Calculated properties

compound  space group  system  theory  result  measured
cubic Ta3VRe4  Im-3m, No. 229  -  r²SCAN  atomic volume 16 Å³ per atom  -
monoclinic CsCrTiV2O8  Cm, No. 8  -  r2SCAN+U  mass per unit volume 5.02 g/cm³  -
monoclinic Ac2O2(O2)  C2/m, No. 12  -  r²SCAN  atomic volume 17 Å³ per atom  -
rhombohedral PtSnS3  R-3, No. 148  -  r2SCAN+rVV10  shear modulus of elasticity 19 GPa; Young's modulus 48 GPa  -
TlCuCd2Sb2S6  I-42m  -  r²SCAN  mass per unit volume 5.07 g/cm³; E_hull (compound itself excluded from the hull) 14 meV per atom; atomization energy per atom 3.08 eV atom⁻¹  -
cubic RbCrN2  Fd-3m, No. 227  -  r²SCAN  mass per unit volume 4.13 g/cm³; E_hull (compound itself excluded from the hull) -57 meV per atom; atomization energy per atom 4.02 eV atom⁻¹; D(EF) 0.30 per eV per atom  -
MoO3  P212121  -  r²SCAN  formation energy -2.1 eV atom⁻¹  MoO3 (orthorhombic MoO3 type, Pnma): formation enthalpy = -180.3 kcal/mol (298 K)
ScTiPd3  I4mm  -  r²SCAN  atomic volume 16 Å³ per atom  -
hexagonal ordered Sc0.25Ga0.75N  P63mc, No. 186  -  HSE06  formation energy -0.8 eV atom⁻¹  -
Ni7O8  Cmmm  -  r2SCAN+U  maximum atomic magnetic moment μ_max 1.66 μB; Js 0.00 T; ferromagnetic stabilization energy relative to the lowest competing magnetic order -80.6 meV per magnetic atom  -
tetragonal V2Mn5Co2Al3  I4mm, No. 107  -  r²SCAN  maximum atomic magnetic moment μ_max 3.34 μB; Js 0.25 T; abs((N_↑ − N_↓)/(N_↑ + N_↓)) at EF 15 %  -
tetragonal CdIn2PbP4  I-42m, No. 121  without spin polarization  r2SCAN+rVV10  atomic volume 26 Å³ per atom  -